Simulation summary

AgAl3As2Se2 (P-4m2); hybrid DFT (HSE06); computed direct band gap: 2.12 eV